At the PBEsol on HSE06 geometries level, an O vacancy with added 2 F (charge 0; 0.8 Å into the amorphous HfO2 from the interface; nearest its centre are O at 0.8 Å, Hf at 1.8 Å and F at 1.8 Å) in a stack of amorphous HfO2/amorphous InGaZnO4 heterostructure (remark: atoms' shifts narrowly missed their lab check; one small model of the interface; includes a wider rearrangement of the stack; atoms move off their sites) shows an In 3d ΔBE due to the defect (initial state, single atom, r = 3.9 Å from the defect centre) of -0.10 eV, an O 1s ΔBE due to the defect (initial state, single atom, r = 4.1 Å from the defect centre) of -0.70 eV, a Hf 4f ΔBE due to the defect (initial state, single atom, r = 4.1 Å from the defect centre) of -0.44 eV, an O 1s ΔBE due to the defect (initial state, single atom, r = 4.2 Å from the defect centre) of -0.52 eV, an O 1s ΔBE due to the defect (initial state, single atom, r = 4.3 Å from the defect centre) of -0.07 eV and an O 1s ΔBE due to the defect (initial state, single atom, r = 5.0 Å from the defect centre) of -0.19 eV.
At the PBEsol on HSE06 geometries level, a Ga vacancy with added H (charge 0; 2.8 Å into the amorphous InGaZnO4 from the interface; nearest its centre are H at 0.6 Å, O at 1.4 Å and O at 1.9 Å) in a stack of amorphous SiO2 on amorphous InGaZnO4 (remark: atoms' shifts narrowly missed their lab check; one small model of the interface; includes a wider rearrangement of the stack) shows an In 3d ΔBE due to the defect (initial state, single atom, r = 3.1 Å from the defect centre) of -0.05 eV, an O 1s ΔBE due to the defect (initial state, single atom, r = 3.2 Å from the defect centre) of 0.16 eV, an In 3d ΔBE due to the defect (initial state, single atom, r = 3.2 Å from the defect centre) of -0.14 eV, a Ga 2p ΔBE due to the defect (initial state, single atom, r = 3.2 Å from the defect centre) of -0.25 eV, a Ga 2p ΔBE due to the defect (initial state, single atom, r = 3.3 Å from the defect centre) of 0.01 eV and an initial-state O 1s BE shift due to the defect for the atom with the 3rd highest of 3 distinct values 3.5 Å from its center of -0.29 eV.
According to PBEsol on HSE06 geometries, an O vacancy with added F (charge +1; 2.6 Å into the amorphous In3GaZn2O8 from the interface; nearest its centre are F at 0.0 Å, In at 2.1 Å and In at 2.4 Å) in a stack of amorphous Al2O3 on amorphous In3GaZn2O8 (remark: atoms' shifts narrowly missed their lab check; one small model of the interface) has an In 3d ΔBE due to the defect (initial state, single atom, r = 2.1 Å from the defect centre) of 0.50 eV, an In 3d ΔBE due to the defect (initial state, single atom, r = 2.4 Å from the defect centre) of 0.65 eV, an In 3d ΔBE due to the defect (initial state, single atom, r = 2.5 Å from the defect centre) of 0.36 eV, a Zn 2p ΔBE due to the defect (initial state, single atom, r = 2.5 Å from the defect centre) of 0.69 eV, an O 1s ΔBE due to the defect (initial state, single atom, r = 2.7 Å from the defect centre) of 0.26 eV and an initial-state O 1s BE shift due to the defect for the atom with the lower of 2 distinct values 2.8 Å from its center of 0.52 eV.